* otherwise clean Si(001)-(2×1) surface, reaction GeH2* → GeH* + H* (decomposition of an adsorbed fragment; the group's H moves to a surface Si atom that is two bonds from its site) bridging the two atoms of one dimer (Si and Si), 2.36 nm² cell: transition-state theory on HSE06-D3(BJ)//r2SCAN+rVV10 (remark: r2SCAN+rVV10 missed its lab check on barriers; the path was followed in a higher electronic state) lg(k/s⁻¹) at 400 °C 6.5, lg(k/s⁻¹) at 600 °C 8.0, lg(k/s⁻¹) at 800 °C 8.9, lg(k/s⁻¹) at 1000 °C 9.6
* clean Si$_{0.5}$Ge$_{0.5}$(001)-(2×1), coherently strained to the Si lattice constant (−2.0%), reaction SiH2Cl2(g) → SiHCl2* + H* (dissociative adsorption) at the two atoms of one dimer (bare Ge and bare Ge), 2.36 nm² cell: transition-state theory on r2SCAN+rVV10 (remark: this method missed its lab check on barriers; one random arrangement of the alloy) lg(k/s⁻¹), adsorbed state → TS, at 800 °C 9.4, lg(k/s⁻¹), adsorbed state → TS, at 1000 °C 9.7
* α-cristobalite SiO$_{2}$(101) surface with a single-silanol density of 4.9 nm⁻², reaction O-H* + PO(OMe)3 → O-PO(OMe)2* + MeOH (first ligand exchange), 1.63 nm² cell: transition-state theory on rev-vdW-DF2//r2SCAN+rVV10 (remark: r2SCAN+rVV10 missed its lab check on barriers) lg(k/s⁻¹), adsorbed state → TS, at 400 °C -1.7